SrCaCl4 [P4/mmm], 1 + 1 superlattice / TASK (remark: doubtful) / hole mass (harmonic mean over directions): 1.078 m_e
BiInS4 [P2/c] / AK13 / hole mass (harmonic mean over directions): 0.365 m_e
CsCuTe [P63/mmc] / BEEF-vdW / hole mass (harmonic mean over directions): 0.172 m_e / shear modulus (Hill average): 15.20 GPa / Young's modulus (Hill average): 37.55 GPa / elastic constant C11: 55.67 GPa / elastic constant C12: 19.34 GPa
Li2Ba2SbBi [P-6m2] / SG4 / hole mass (harmonic mean over directions): 0.137 m_e / shear modulus (Hill average): 23.98 GPa / Young's modulus (Hill average): 57.21 GPa / elastic constant C11: 69.29 GPa / elastic constant C12: 12.51 GPa
Cs3TaTe2Po2 [Fmm2] / DFT-r2SCAN / hole mass (harmonic mean over directions): 1.055 m_e
Al4Se3S3 [P1] / SOGGA / hole mass (harmonic mean over directions): 1.023 m_e / highest zone-centre vibration of the computed cell: 438.1 cm⁻¹ / energy of mixing from Al2Se3 and Al2S3 in the Cc structure: 5.941 meV/atom
GaB2P2Sb [P3m1] / r²SCAN+D3(BJ) / hole mass (harmonic mean over directions): 0.230 m_e
Sc2Sr3O5Se [P4/mmm] / r²SCAN+D3(BJ)-ATM (remark: doubtful) / hole mass (harmonic mean over directions): 1.034 m_e